DFT results

MoV6 (space group #12), (1 0 0) facet, 8.9 Å film by r2SCAN+SOC => work function Φ 3.9 eV